Calculated properties

Formula  Case  Theory  Remark  Initial-state contribution to the O 1s binding energy shift from the average over O atoms in the defect-free film [eV]  ΔE_B(O 1s, initial state) with respect to the same site in the defect-free cell [eV]
amorphous Ga2O3  O atom (neighbours Ga at 1.81 Å (which has 4 O), Ga at 1.85 Å (5 O), Ga at 1.96 Å (3 O); 2.5 Å from the defect) at an O vacancy (charge 0; the missing O was bonded to 2 Ga; nearest metals Ga at 1.4 Å, Ga at 1.6 Å, Ga at 2.7 Å, Ga at 3.6 Å and Ga at 3.6 Å)  r2SCAN  not checked against measurements; a learned potential made the glass; with the core hole its sign may differ  0.37  0.33